First-principles data

At the DFT-HSE06 level, a Fe substitutional on Si (FeSi) in alpha-quartz silicon dioxide (charge -1, spin 5/2, about C2 symmetry, nucleus: O with 1 Si at 1.58 Å and 1 Fe at 1.84 Å, 1.84 Å from the atom with the most spin, mean of 2 alike) shows an atomic p spin population ρ_p (PAW sphere) of 0.123 electrons.